Simulation summary

At the PBEsol level, MgZnSe2 (No. 156) shows an a of 4.086 Å, a c of 6.711 Å, a crystal density of 4.238 g cm⁻³ and an average distance from each atom to its closest neighbor of 2.475 Å.
At the r2SCAN level, MnGa2PbO6 (No. 148) (pressure: 3 GPa) shows an a of 5.388 Å, a c of 13.88 Å, a crystal density of 7.104 g cm⁻³, an average distance from each atom to its closest neighbor of 1.959 Å and a ⟨d⟩ from the Mn site to its 6 NNs of 1.901 Å.
At the rev-vdW-DF2 level, Si5C4Ge (R3m) shows an a of 3.059 Å, a c of 46.96 Å, a crystal density of 3.418 g cm⁻³ and an average distance from each atom to its closest neighbor of 1.944 Å.
At the PBEsol level, ZrTiO4 (No. 119) (-0.5% [110] uniaxial strain) shows an a of 3.882 Å, a c of 10.16 Å, a crystal density of 4.403 g cm⁻³, an average distance from each atom to its closest neighbor of 1.979 Å, a d_min(O–first shell) of 1.967 Å and a largest O–ligand distance in the first coordination shell of 2.172 Å. In experiments on unstrained ZrTiO4 (orthorhombic, Pbcn), the density is 5.15 g/cm³ (theoretical density from unit cell).
At the PBE level, Na2FBr (No. 59) (biaxial ε_∥ = -0.8%, (100) plane) shows an a of 3.695 Å, a b-axis length of 5.638 Å, a c of 7.687 Å, a crystal density of 3.005 g cm⁻³, an average distance from each atom to its closest neighbor of 2.501 Å and a d_min(Na–first shell) of 2.340 Å.
At the PBE level, GeSi2O6 (C2) shows an a of 8.807 Å, a b-axis length of 5.005 Å, a c of 5.576 Å, a crystal density of 3.038 g cm⁻³, an average distance from each atom to its closest neighbor of 1.645 Å and a conventional unit cell angle β of 90.69 degrees.
According to PBEsol, HfZrO4 (No. 115) (+0.8% [110] uniaxial strain) has an a of 3.580 Å, a c of 5.148 Å, a crystal density of 8.399 g cm⁻³, an average distance from each atom to its closest neighbor of 2.070 Å, a d_min(Zr–first shell) of 2.075 Å and a largest Zr–ligand distance in the first coordination shell of 2.075 Å.
At the PBEsol level, HgZn2SeTe2 (No. 156) (biaxial ε_∥ = -2.4%, (0001) plane) shows an a of 4.189 Å, a c of 10.78 Å, a crystal density of 6.749 g cm⁻³, an average distance from each atom to its closest neighbor of 2.559 Å, a d_min(Te–first shell) of 2.596 Å and a largest Te–ligand distance in the first coordination shell of 2.754 Å.